Computed values

hybrid DFT (HSE06) run on monoclinic ZrO2 [P21/c], As on O's site, charge 0, spin 1/2, on the O site with 3 Zr at a mean 2.09 Å, about C1 symmetry, nucleus: O with 4 Zr at 2.10 to 2.35 Å, 2.88 Å from the atom with the most spin (remark: this charge is never the stable one) finished: isotropic ¹⁷O hyperfine coupling a = -9.66 MHz, axial ¹⁷O hyperfine coupling b (A∥ = a + 2b) = -2.15 MHz, quadrupole coupling eQVzz/h of ¹⁷O = -1.09 MHz, field-gradient asymmetry η = 0.42, net spin on the atom (in its Voronoi cell) = 0.017 electrons, net s spin on the atom (in its PAW sphere) = 0.001 electrons
harmonic transition-state theory on r²SCAN+rVV10//rev-vdW-DF2 run on elementary step CH3NH* + * → CH2NH* + H* on NbSi2(10-12) with Si termination (remark: the same calculation in rev-vdW-DF2 missed its lab check on barriers) finished: log10 of the forward rate constant in s⁻¹ (200 °C) = 0.4, log10 of the forward rate constant in s⁻¹ (300 °C) = 2.6, log10 of the forward rate constant in s⁻¹ (400 °C) = 4.1, log10 of the backward rate constant in s⁻¹ (300 °C, per site at unit coverages) = 6.1
DFT (r2SCAN) run on amorphous InGaZnO4 (cooled at 270 K/ps), Ga atom (neighbours O at 1.82, 1.86 and 1.91 Å; H at 1.57 Å; nearest metal Ga at 3.12 Å; 1.57 Å from the defect) at an O vacancy holding one H (charge +1; as H on metal; the missing O was bonded to 1 In, 1 Ga and 2 Zn; nearest metals Ga at 1.9 Å, Zn at 2.4 Å, Zn at 2.5 Å, In at 2.8 Å and Ga at 3.3 Å) (remark: not checked against measurements; a learned potential made the glass; without the cell's charged background, about 0.2 eV higher per unit of positive charge; with the core hole its sign may differ) finished: initial-state Ga 1s binding-energy shift (relative to its element's mean in the defect-free film) = 0.22 eV, initial-state Ga 1s binding-energy shift (relative to the same atom without the defect) = 0.05 eV
r²SCAN+rVV10 run on Ag(100) + 18.1 Br/nm² (adsorbed on the bare surface), reaction 1/2 Br2(g) → Br(surface), surface unit cell of 1.33 nm² (remark: this method missed its lab check; a rebuilt layer, which a real surface needn't reach) finished: mean reaction energy (from zero up to this coverage) = -1.42 eV, mean reaction energy (from 12.0 per nm² up to this coverage) = -1.24 eV
DFT (PBEsol) run on Mn at the coincidence interface of Mo(001) with TiN(001), one solute atom per 0.79 nm², matched at 8:9 surface cells, rotated by 45°, TiN strained by -0.7% and -0.7% (remark: not checked against measurements; an idealized interface, with no sites tried inside the TiN) finished: segregation energy from a substitutional site in bulk Mo (negative if bound) (most stable site) = -1.47 eV
r²SCAN with half a core hole run on amorphous In-Ga-Zn oxide (In:Ga:Zn = 1:2:1), O atom (neighbours Zn at 1.98 Å (which has 5 O), Ga at 2.01 Å (5 O), In at 2.18 Å (5 O), In at 2.25 Å (5 O); 2.79 Å from the defect) at an O vacancy (charge +2; the missing O was bonded to 3 In; nearest metals In at 2.3 Å, In at 2.5 Å, In at 2.7 Å, Ga at 3.3 Å and Ga at 3.9 Å), 1 eV broadening, energy scale calibrated to ZnO's measured peak (remark: not checked against measurements; a learned potential made the glass) finished: peak cross-section of the O K-edge absorption (1st of 4 peaks) = 1.07 Mb, peak cross-section of the O K-edge absorption (2nd of 4 peaks) = 0.70 Mb, peak cross-section of the O K-edge absorption (3rd of 4 peaks) = 0.71 Mb, peak cross-section of the O K-edge absorption (4th of 4 peaks) = 0.56 Mb
DFT (r2SCAN) run on Ni3Al [No. 221], diffusion of interstitial B (remark: not checked against measurements; run without spin, though r2SCAN would give the crystal moments) finished: migration barrier for diffusion in three dimensions (without zero-point energy) = 2.51 eV, migration barrier for diffusion in three dimensions (with zero-point energy) = 2.47 eV
RPBE//rev-vdW-DF2 run on the reaction CHC(O)O* → CC(O)O* + H* on Ru(10-15) finished: activation barrier from the adsorbed reactant = 0.17 eV
DFT (r2SCAN) run on wurtzite GaN with 12.5% B on the cation sublattice, unstressed, one Ga42B6N48 SQS, +P to −P along the lowest unconstrained path located, 48 f.u. switched (remark: not checked against measurements) finished: switching barrier = 105.9 meV per formula unit
optB88-vdW//rev-vdW-DF2 run on cyclo[CH2CH2CH2CH2CH2CH2](ads) on TiSi(210) (Si-terminated, axis convention b < c < a) (remark: the same calculation in rev-vdW-DF2 missed its lab check on binding energies) finished: harmonic free energy of adsorption at 10 Pa (200 °C) = 0.46 eV, harmonic free energy of adsorption at 10 Pa (300 °C) = 0.69 eV, harmonic free energy of adsorption at 10 Pa (400 °C) = 0.92 eV
RPBE//r²SCAN+rVV10 run on otherwise H-saturated Si(001)(2×1) containing rebonded SB steps, reaction GeH4(g) → GeH3* + H* (dissociative adsorption) at two neighbouring rebonded atoms at a step's foot (bare Si and bare Si), surface cell area 4.73 nm² (remark: not checked against measurements; other bonds change too; the product isn't quite the equation's) finished: reaction energy (from the separated reactants to the product) = -0.90 eV
r²SCAN + Landauer transport run on Ta at the Σ5 (210)[001] symmetric tilt grain boundary in fcc Cu, substituting for Cu, 1.17 solute atoms per nm² (remark: this method missed its lab check on pure metals' clean boundaries; may not be converged) finished: specific resistance added to the clean boundary's = 0.257 fΩ m², specific resistance = 0.398 fΩ m², mean electron reflection probability = 31.6 %, Landauer conductance per area = 0.7923 ×10¹⁵ S/m²